DFT results

ordered Ga0.5Al0.5As (#156) (carriers: electrons, level: amset-hse06, length: 16, thickness: 5, oxide: 1, gates: 2, supply: 0.7, off: -8) was studied in DEVSIM, from AMSET on HSE06's bands, where its nFET on-current Ion equals 1492 μA/μm.

GaAs (carriers: electrons, level: amset-hse06, length: 16, thickness: 5, oxide: 1, gates: 2, supply: 0.7, off: -8) was studied in DEVSIM, from AMSET on HSE06's bands, where its nFET on-current Ion equals 1471 μA/μm.